compound, symmetry, case, theory, cell volume per atom [Å3/atom]
LiIrAu, Imma, [100] axis strained uniaxially by -3.6%, PET-OMat-S (machine-learned potential), 17.6
Mn2PbSn2O8, C2, -, PBE+U, 16.1
ordered LiTa0.5Nb0.5O3, R-3, [0001] axis strained uniaxially by -3.6%, SevenNet-0 (machine-learned potential), 10.9
CdZn2Te3, C222_1, +1.5% (100) biaxial strain, DFT-PBE, 32.0